| compound | case | theory | remark | average bond length dav of Ca [Å] | minimum Ca bond distance d_min [Å] | ECN of Ca | largest Ca displacement magnitude u_max from ideal positions [Å] | average bond length dav of Na [Å] | minimum Na bond distance d_min [Å] |
|---|---|---|---|---|---|---|---|---|---|
| perovskite cell of 8 CaTiO₃ units with co-substitution of 1 Ca by Na and 1 Ti by Nb | one quasi-random cell, stress-free, space group P1 | r2SCAN+rVV10 | not checked against measurements | 2.461 | 2.316 | 7.7 | 0.32 | 2.512 | 2.311 |